Calculated properties

According to optB88-vdW//rev-vdW-DF2, the dissociation of SiH2I2* into SiH2I* and I* on the Si-terminated NbSi2(10-12) surface precovered with 13.7 Si atoms/nm² (1.53 nm² of surface per periodic cell) (remark: not checked against measurements; the surface itself rearranges; the layer has a lower arrangement that the search missed) has a reaction energy at infinite separation of the adsorbed species of -1.22 eV. At the rev-vdW-DF2 level, CHCCH(CH)O adsorbed on Ir(100) shows a q_ads (Bader) of -0.94 e, a ΔΦ upon adsorption (1 adsorbate per 1.19 nm²) of -0.63 eV and a highest-frequency harmonic mode of the adsorbate of 2996 cm-1. According to DFT (r2SCAN), N on O's site with added H near the interface of amorphous HfO2 on amorphous InGaZn4O7 (0.5 Å into the amorphous InGaZn4O7 from interface 1) (remark: one site in one model; a metastable level in HSE06; the glass itself may hold the carrier; the passivant doesn't stay bonded at the defect; the same calculation in HSE06 missed its lab check) has a (+1/0) charge transition level above the a-InGaZn4O7 VBM of 0.42 eV. At the rev-vdW-DF2 level, the reaction 2 MoOCl4(g) + B2H6(g) → Mo(s) + MoO2Cl2(g) + 2 BCl3(g) + 3 H2(g) (remark: this method missed its lab check, putting depositions too far uphill) shows an electronic energy of reaction of -1.70 eV, a ΔG_rxn (200 °C, each gas at 1 bar) of -3.84 eV, a ΔG_rxn (300 °C, each gas at 1 bar) of -4.20 eV and a ΔG_rxn (400 °C, each gas at 1 bar) of -4.57 eV. According to hybrid DFT (HSE06), the Mn–Ca complex (Mn_Ga–Ca_Ga) in gallium(III) nitride (GaN) (charge 0, spin 3/2, about Cs symmetry, nucleus: Ga with 4 N at 1.93 to 1.95 Å, 3.23 Å from the atom with the most spin, mean of 2 alike) (remark: the isotropic part lacks core polarization) has an A_iso(⁶⁹Ga) of 19.8 MHz and a b(⁶⁹Ga) (axial hf term, A∥ = a + 2b) of 1.70 MHz. According to r2SCAN with HSE06 band edges, a substitutional Re impurity at the B site (Re_B) in cubic boron phosphide (μi = μi(pure element) for every species) (remark: not checked against measurements) has a midgap formation energy of 4.16 eV and a thermodynamically stable charge state at EF = E_VBM + Eg/2 of 0.00 e. At the r2SCAN+rVV10 level, layered hexagonal (held flat) ZnO with Si on 4.17% of the cation sites and compensating vacancies on 4.17% of the cation sites (stress-free, one quasi-random Zn44Si2O48 cell) (remark: not checked against measurements) shows an energy relative to the wurtzite-type (B4) structure of 96.9 meV per formula unit. At the rev-vdW-DF2//r2SCAN+rVV10 level, MoO2Cl2 adsorption on the bare tetragonal-phase SrTiO3(001) slab, SrO termination (associative (non-dissociative) adsorption at 0.83 nm⁻²) (remark: not checked against measurements; the real surface's reconstruction is left out) shows an adsorbate binding energy Eb (more negative = stronger binding) of -3.51 eV. At the DFT (r2SCAN) level, an In atom (bonded to 6 O; 3.18 Å from the defect) at interstitial H (charge -1; as H on metal; nearest metals Zn at 1.9 Å, In at 1.9 Å, In at 2.1 Å, In at 3.1 Å and In at 3.2 Å) in amorphous In-Ga-Zn-O (In:Ga:Zn = 3:1:1) (remark: such values missed their lab check, which had only other elements; a learned potential made the glass; usually not the lowest form at this charge; includes a lasting rearrangement of the glass) shows a ¹¹⁵In nuclear quadrupole coupling constant (C_Q) of -249 MHz and a quadrupolar asymmetry of 0.62. At the hybrid DFT (HSE06) level, the P–Ge complex (P_Si–Ge_Si) in beta-silicon nitride (N↑ − N↓ equivalent to 0 μB at q = +1 and 1 μB at q = 0) (remark: one charge is never the lowest (negative U); from an extrapolated curve; such barriers missed their lab check, and real ones can be far lower) shows a classical barrier for electron capture at charge state +1 (configuration-coordinate diagram) of 0.01 eV. According to DFT (r2SCAN), an O atom (bonded to 3 Ga at 1.85 to 1.87 Å) (the lower in coupling of 2 such) in amorphous ternary oxide containing indium and gallium in a mole ratio of 1 to 5 (pristine, quenched model 3) (remark: such values missed their lab check; a learned potential made the glass) has a ¹⁷O NMR quadrupolar coupling parameter C_Q of -3.75 MHz and a quadrupolar asymmetry of 0.84. According to PBE0-D3(BJ)/SMD//B3LYP-D4 with no outer waters, the aqueous conversion of [WO(C7H4O3)(OH)2(H2O)] (distorted octahedral, singlet, ligand bound by 1 carboxyl O and 1 phenolic O) to [WO2(C7H5O3)(OH)(H2O)] (octahedral, singlet, ligand bound by 1 carboxyl O and 1 phenolic O, protonated at carboxyl O) (balanced by liquid water; ligand, in any protonation state: salicylate) (remark: not checked against measurements) has a ΔG° at 25 °C of -6.6 kJ/mol. According to r2SCAN on HSE06 geometries, a substitutional Ag impurity at the Si site (Ag_Si) in 4H-silicon carbide (P6_3mc) (4H polytype, charge -1, spin 1, on the hexagonal site of Si, about C3v symmetry, nucleus: C with 4 Si at 1.87 to 1.89 Å, 2.91 Å from the atom with the most spin, mean of 6 alike) has a spin density integrated over the atom's Voronoi cell of 0.041 electrons. According to harmonic transition-state theory on RPBE//rev-vdW-DF2, the elementary step CH2CCHCC* + * → CHCCHCC* + H* on NiAl(100) with Al termination has a log10 of the forward rate coefficient in s⁻¹ at 200 °C of 6.5, a log10 of the forward rate coefficient in s⁻¹ at 300 °C of 7.8, a log10 of the forward rate coefficient in s⁻¹ at 400 °C of 8.7 and a log10 of the reverse rate constant in s⁻¹ at 300 °C, per site at unit coverages of 2.4. At the DFT (r2SCAN) level, substitutional Sc on the Al site at a pure-screw threading dislocation (b = c) in aluminum nitride (AlN) (P6_3mc) (b = [0001], line direction [0001], lowest-energy core found, one defect every 10.0 Å along the line) (remark: this method missed its lab check in Si) shows a binding energy to the dislocation (positive = attractive) at a Fermi level 1.18 eV above the VBM of 2.50 eV and a binding energy to the dislocation (positive = attractive) at a Fermi level 3.33 eV above the VBM of 2.83 eV. At the RPBE on rescaled r2SCAN geometries level, Ar trapped at a vacancy of N in Ti2N (P42/mnm) (Ar next to 6 Ti, including the vacancy's formation, Ar taken from Ar gas, removed N referred to the pure element) (remark: not checked against measurements) shows a solution energy without ZPE correction of 11.19 eV and a heat of solution with the ZPE correction calculated in r2SCAN of 11.25 eV.